Crystal	Case	Functional	Remark	Result
F on O's site in amorphous In-Ga oxide (In:Ga = 2:1)	at an O site originally bonded to Ga at 1.87 Å, Ga at 1.89 Å, In at 2.41 Å, In at 2.47 Å, Fermi level at the conduction band minimum, against ½F2 and ½O2	r²SCAN	a learned potential made the glass; not checked against measurements; one site in one model; in a larger cell the conduction band may take its electrons	E^f (q = -1) 1.00 eV
a Si dangling bond (backed by two Ge and one Si) near the interface of HfO2/SiO2 on Si0.75Ge0.25(001) strained to Si	0.6 Å into the Si0.75Ge0.25 from interface 4, the lower (001) face of Si0.75Ge0.25 against SiO2, total charge 0, reaction: Si-H + H′2 → Si-H′ + HH′	r²SCAN+rVV10	one path at one site in one model; the same calculation in HSE06 missed its lab check	reactant-state energy measured from the neutral passivated site and a gas-phase H₂ molecule at infinite separation 0.21 eV; E(TS) w.r.t. isolated passivated site (q = 0) + gas-phase H₂ 2.92 eV; energy of the final state with respect to the neutral passivated site alone and a free H₂ molecule 0.21 eV
zinc blende Al0.67Sc0.33N with Be on 4.17% of the cation sites and O on 4.17% of the anion sites	stress-free, one quasi-random Al30Sc16Be2N46O2 cell	LDA	not checked against measurements	E − Ewz 106.1 meV per formula unit
adsorbate-free AlN(11-20)	reaction Ge (adatom) + Al (top layer) → Ge (top layer) + Al (adatom) (incorporation of an adatom), 1.07 nm² supercell	rev-vdW-DF2//r²SCAN+rVV10	not checked against measurements	E_inc (negative = favorable) 1.14 eV